Calculated properties

- bare (1-102) surface of α-Al2O3, ordered monolayer of the carboxylic acid C11H5F17O2 (R-COOH → RCOO* + H*, R = 1H,1H,2H,2H-perfluorodecyl, H* on a surface anion), 2.74 molecules per nm², 2 per cell: optB88-vdW on rev-vdW-DF2 geometries (remark: this kind of calculation missed its lab check; such changes were mostly too negative) coating-induced work function change Δφ from the vacuum level shift under flat-band conditions -0.34 eV
- adsorbate-free Pt(111) surface, ordered monolayer of the sulfonic acid C4H10O3S (R-SO3H → RSO3* + ½ H2, R = butyl), 5 molecules per nm², 1 per cell: BEEF-vdW on rev-vdW-DF2 geometries (remark: this kind of calculation missed its lab check; such changes were mostly too negative; includes a rearrangement of the surface) work function change upon coating -2.27 eV
- adsorbate-free Rh(111) surface, ordered monolayer of the phosphonic acid C6H6F9O3P (R-PO(OH)2 → RPO3H* + ½ H2, R = 1H,1H,2H,2H-perfluorohexyl), 3.22 molecules per nm², 2 per cell: r2SCAN+rVV10 on rev-vdW-DF2 geometries (remark: this kind of calculation missed its lab check; such changes were mostly too negative) work function change upon coating 0.08 eV
- adsorbate-free Ir(111) surface, ordered monolayer of the amine C4H11N (R-NH2 → RNH2*, R = butyl), 5.24 molecules per nm², 1 per cell: rev-vdW-DF2 (remark: this kind of calculation missed its lab check; such changes were mostly too negative) work function change upon coating -3.65 eV
- adsorbate-free Co(0001) surface, ordered monolayer of the alcohol C12H26O (R-OH → RO* + ½ H2, R = dodecyl), 5.44 molecules per nm², 2 per cell: BEEF-vdW on rev-vdW-DF2 geometries (remark: this kind of calculation missed its lab check; such changes were mostly too negative) work function change upon coating -1.93 eV
- adsorbate-free Cu(110) surface, ordered monolayer of the thiol C12H26S (R-SH → RS* + ½ H2, R = dodecyl), 5.58 molecules per nm², 1 per cell: optB88-vdW on rev-vdW-DF2 geometries (remark: this kind of calculation missed its lab check; without the metal adatoms that real thiolates bind; such changes were mostly too negative; noisy by about 0.05 eV; a thicker slab binds a little more weakly) work function change upon coating -0.70 eV
- bare (-111)-oriented monoclinic ZrO2 surface, ordered monolayer of the phosphonic acid C6H6F9O3P (R-PO(OH)2 → RPO3H* + H*, R = 1H,1H,2H,2H-perfluorohexyl, H* on a surface anion), 3.38 molecules per nm², 3 per cell: rev-vdW-DF2 (remark: this kind of calculation missed its lab check; such changes were mostly too negative) coating-induced work function change Δφ from the vacuum level shift under flat-band conditions 0.48 eV
- adsorbate-free Al(111) surface, ordered monolayer of the phosphonic acid C10H6F17O3P (R-PO(OH)2 → RPO3* + H2, R = 1H,1H,2H,2H-perfluorodecyl), 2.9 molecules per nm², 1 per cell: BEEF-vdW on rev-vdW-DF2 geometries (remark: this kind of calculation missed its lab check; such changes were mostly too negative; a thicker slab binds a little more weakly) work function change upon coating 0.90 eV
- adsorbate-free Au(111) surface, ordered monolayer of the phosphonic acid C6H2F5O3P (R-PO(OH)2 → RPO3H* + ½ H2, R = pentafluorophenyl), 2.75 molecules per nm², 1 per cell: BEEF-vdW on rev-vdW-DF2 geometries (remark: this kind of calculation missed its lab check; such changes were mostly too negative; without the herringbone reconstruction) work function change upon coating 0.80 eV
- H-terminated diamond(111), with one H on each top C atom, ordered monolayer of the alkyne C20H38 (C-H* + R-C≡CH → C-CH=CHR*, R = octadecyl), 3.65 molecules per nm², 1 per cell: rev-vdW-DF2 (remark: this kind of calculation missed its lab check; such changes were mostly too negative) coating-induced work function change Δφ from the vacuum level shift under flat-band conditions -0.48 eV
- bare TiN(100), ordered monolayer of the phosphonic acid C11H26NO3P (R-PO(OH)2 → RPO3H* + ½ H2, R = 11-aminoundecyl), 3.2 molecules per nm², 2 per cell: optB88-vdW on rev-vdW-DF2 geometries (remark: this kind of calculation missed its lab check; such changes were mostly too negative; noisy by about 0.05 eV) work function change upon coating -0.32 eV
- bare wurtzite ZnO(10-10), ordered monolayer of the amine C8H19N (R-NH2 → RNH2*, R = octyl), 3.98 molecules per nm², 2 per cell: rev-vdW-DF2 (remark: this kind of calculation missed its lab check; such changes were mostly too negative) coating-induced work function change Δφ from the vacuum level shift under flat-band conditions -2.47 eV
- bare GaN(10-10), ordered monolayer of the alcohol C18H38O (R-OH → RO* + H*, R = octadecyl, H* on a surface anion), 3.04 molecules per nm², 1 per cell: BEEF-vdW on rev-vdW-DF2 geometries (remark: this kind of calculation missed its lab check; such changes were mostly too negative) coating-induced work function change Δφ from the vacuum level shift under flat-band conditions -0.07 eV
- bare θ-TaN(0001), ending in Ta, ordered monolayer of the carboxylic acid C19H38O2 (R-COOH → RCOO* + ½ H2, R = octadecyl), 5.38 molecules per nm², 2 per cell: rev-vdW-DF2 (remark: this kind of calculation missed its lab check; such changes were mostly too negative; a carboxylate has bent over, and binds through its carbon too) work function change upon coating -1.70 eV
- adsorbate-free Ti(0001) surface, ordered monolayer of the thiol C18H38S (R-SH → RS* + ½ H2, R = octadecyl), 5.39 molecules per nm², 2 per cell: optB88-vdW on rev-vdW-DF2 geometries (remark: this kind of calculation missed its lab check; r2SCAN+rVV10's magnetism here may be an artefact; such changes were mostly too negative; noisy by about 0.05 eV; without spin, though the layer may be magnetic) work function change upon coating -2.09 eV
- Ge(111) with every atop Ge site capped by one H atom, ordered monolayer of the alkyne C20H38 (Ge-H* + R-C≡CH → Ge-CH=CHR*, R = octadecyl), 3.61 molecules per nm², 1 per cell: r2SCAN+rVV10 on rev-vdW-DF2 geometries (remark: this kind of calculation missed its lab check; such changes were mostly too negative) coating-induced work function change Δφ from the vacuum level shift under flat-band conditions -0.87 eV
- bare (-111)-oriented monoclinic HfO2 surface, ordered monolayer of the carboxylic acid C8H8O2 (R-COOH → RCOO* + H*, R = benzyl, H* on a surface anion), 2.29 molecules per nm², 1 per cell: BEEF-vdW on rev-vdW-DF2 geometries (remark: this kind of calculation missed its lab check; such changes were mostly too negative) coating-induced work function change Δφ from the vacuum level shift under flat-band conditions -1.25 eV
- uncoated rutile-phase GeO2(110), ordered monolayer of the thiol C18H38S (R-SH → RS* + H*, R = octadecyl, H* on a surface anion), 4.2 molecules per nm², 3 per cell: optB88-vdW on rev-vdW-DF2 geometries (remark: this kind of calculation missed its lab check; sensitive to the slab's thickness; such changes were mostly too negative; not every molecule is bonded to the surface; protons moved, so the layer isn't quite the equation's product) coating-induced work function change Δφ from the vacuum level shift under flat-band conditions -1.54 eV
- bare RuO2(110), ordered monolayer of the carboxylic acid C5H10O2 (R-COOH → RCOO* + H*, R = butyl, H* on a surface anion), 3.4 molecules per nm², 2 per cell: BEEF-vdW on rev-vdW-DF2 geometries (remark: this kind of calculation missed its lab check; r2SCAN+rVV10's magnetism here may be an artefact; such changes were mostly too negative; without spin, though the layer may be magnetic) work function change upon coating -0.66 eV
- adsorbate-free β-phase Ga2O3(010), ordered monolayer of the sulfonic acid C8H18O3S (R-SO3H → RSO3* + H*, R = octyl, H* on a surface anion), 2.91 molecules per nm², 2 per cell: BEEF-vdW on rev-vdW-DF2 geometries (remark: this kind of calculation missed its lab check; such changes were mostly too negative) coating-induced work function change Δφ from the vacuum level shift under flat-band conditions -0.43 eV
- adsorbate-free Ag(111) surface, ordered monolayer of the carboxylic acid C8H8O2 (R-COOH → RCOO* + ½ H2, R = benzyl), 3.47 molecules per nm², 1 per cell: r2SCAN+rVV10 on rev-vdW-DF2 geometries (remark: this kind of calculation missed its lab check; such changes were mostly too negative) work function change upon coating -0.21 eV
- adsorbate-free Mo(110) surface, ordered monolayer of the sulfonic acid C6H6O3S (R-SO3H → RSO3* + ½ H2, R = phenyl), 4.77 molecules per nm², 2 per cell: BEEF-vdW on rev-vdW-DF2 geometries (remark: this kind of calculation missed its lab check; such changes were mostly too negative) work function change upon coating -2.73 eV
- bare tetragonal SrTiO3(001), TiO2-ended, ordered monolayer of C6H6O (R-OH → RO* + H*, R = phenyl, H* on a surface anion), 4.95 molecules per nm², 3 per cell: BEEF-vdW on rev-vdW-DF2 geometries (remark: this kind of calculation missed its lab check; such changes were mostly too negative) coating-induced work function change Δφ from the vacuum level shift under flat-band conditions -0.45 eV
- clean hexagonal La2O3(0001), ordered monolayer of the amine C6H7N (R-NH2 → RNH2*, R = phenyl), 2.99 molecules per nm², 2 per cell: BEEF-vdW on rev-vdW-DF2 geometries (remark: this kind of calculation missed its lab check; such changes were mostly too negative) coating-induced work function change Δφ from the vacuum level shift under flat-band conditions -0.48 eV
- bare monoclinic WO3(001), ordered monolayer of the phosphonic acid C6H6F9O3P (R-PO(OH)2 → RPO3H* + H*, R = 1H,1H,2H,2H-perfluorohexyl, H* on a surface anion), 1.84 molecules per nm², 1 per cell: BEEF-vdW on rev-vdW-DF2 geometries (remark: this kind of calculation missed its lab check; such changes were mostly too negative; protons moved, so the layer isn't quite the equation's product) coating-induced work function change Δφ from the vacuum level shift under flat-band conditions -0.49 eV
- adsorbate-free Ni(111) surface, ordered monolayer of the carboxylic acid C7HF5O2 (R-COOH → RCOO* + ½ H2, R = pentafluorophenyl), 2.75 molecules per nm², 1 per cell: optB88-vdW on rev-vdW-DF2 geometries (remark: this kind of calculation missed its lab check; such changes were mostly too negative; noisy by about 0.05 eV) work function change upon coating 0.22 eV
- bare RuAl(110), ordered monolayer of the thiol C8H18S (R-SH → RS* + ½ H2, R = octyl), 3.19 molecules per nm², 2 per cell: r2SCAN+rVV10 on rev-vdW-DF2 geometries (remark: this kind of calculation missed its lab check; r2SCAN+rVV10's magnetism here may be an artefact; such changes were mostly too negative) work function change upon coating -1.07 eV
- adsorbate-free Ta(110) surface, ordered monolayer of the phosphonic acid C12H11O3P (R-PO(OH)2 → RPO3H* + ½ H2, R = biphenyl-4-yl), 4.35 molecules per nm², 2 per cell: optB88-vdW on rev-vdW-DF2 geometries (remark: this kind of calculation missed its lab check; such changes were mostly too negative; noisy by about 0.05 eV) work function change upon coating -2.46 eV
- pristine (10-10) face of AlN, ordered monolayer of the sulfonic acid C6H6O3S (R-SO3H → RSO3* + H*, R = phenyl, H* on a surface anion), 2.59 molecules per nm², 2 per cell: optB88-vdW on rev-vdW-DF2 geometries (remark: this kind of calculation missed its lab check; such changes were mostly too negative) coating-induced work function change Δφ from the vacuum level shift under flat-band conditions -0.96 eV
- bare NiAl(110), ordered monolayer of the alkyne C14H26 (R-C≡CH → RCC* + ½ H2, R = dodecyl), 4.33 molecules per nm², 1 per cell: r2SCAN+rVV10 on rev-vdW-DF2 geometries (remark: this kind of calculation missed its lab check; such changes were mostly too negative) work function change upon coating -1.50 eV
- adsorbate-free Re(0001) surface, ordered monolayer of the carboxylic acid C19H38O2 (R-COOH → RCOO* + ½ H2, R = octadecyl), 3.81 molecules per nm², 1 per cell: optB88-vdW on rev-vdW-DF2 geometries (remark: this kind of calculation missed its lab check; such changes were mostly too negative; noisy by about 0.05 eV) work function change upon coating -1.66 eV
- bare Pd(111), ordered monolayer of the phosphonic acid C18H39O3P (R-PO(OH)2 → RPO3H* + ½ H2, R = octadecyl), 3.81 molecules per nm², 1 per cell: rev-vdW-DF2 (remark: this kind of calculation missed its lab check; r2SCAN+rVV10's magnetism here may be an artefact; such changes were mostly too negative) work function change upon coating -1.21 eV